DFT results

A 2D form of C6 Fe1 N6 Sn2 (P3̄, no. 147) (layer count 1) was studied in HSE12s+SOC, where its calculated lowest direct band-gap energy E_dir equals 5.373 eV and its orientationally averaged effective hole mass (harmonic average) equals 7.975 mₑ. Within HSE06, C1 Hf2 Sb1 (R3̄m, no. 166) is found to have a calculated band-gap energy of 0.00 eV.